First-principles data

PBEsol ΔSCF on r2SCAN+rVV10 geometries gives an O atom (in Cl3MoO; bonded to Mo) of reacted MoOCl4 (split into Cl3MoO (on O) and Cl (on Si)) on amorphous SiO2 with 4.1 F atoms/nm² (at a coverage of 0.69/nm²) (remark: its lab check passed, but had no case like this; one small patch, and a learned potential made the glass; the surface is metastable, as it has a lower form; other products may be lower) an O 1s core-electron binding energy (CEBE) from the adsorbate-free substrate's vacuum level on a scale anchored to one measured line of 538.37 eV and an O 1s core-level shift with respect to the substrate line of -0.40 eV.